Q: What does hybrid DFT (HSE06) give for KCaTa2O6 [Cmmm, #65] (remark: doubtful: it includes the strain energy of another functional's geometry)?
A: The formation enthalpy is -2.86 eV/atom.

Q: What does BEEF-vdW give for FeMn3Ni3 [R3m] (remark: doubtful: it includes the strain energy of another functional's geometry)?
A: The formation enthalpy is 0.10 eV/atom.

Q: What does SevenNet-l3i5 (machine-learned potential) give for Mn3Fe7Ni2Pd2 [P4mm]?
A: The formation enthalpy is -0.06 eV/atom.

Task: estimate the DFT (PBEsol) result for Hf3GaN2 [Immm, #71].
Answer: formation enthalpy -1.16 eV/atom

Task: estimate the DFT (PBEsol) result for Mo2CoB2 [Immm].
Answer: formation enthalpy -0.56 eV/atom

Q: What does SevenNet-0 (machine-learned potential) give for AgZn2GaO4 [I-42m, #121]?
A: The formation enthalpy is -1.30 eV/atom.

Q: What does DFT (LDA) give for TiPdZn6 [C2/m, #12] (remark: doubtful: it includes the strain energy of another functional's geometry)?
A: The formation enthalpy is -0.17 eV/atom.

Q: What does DFT (PBEsol) give for Hf2TiWNi2Si6 [Cm, #8]?
A: The formation enthalpy is -0.52 eV/atom.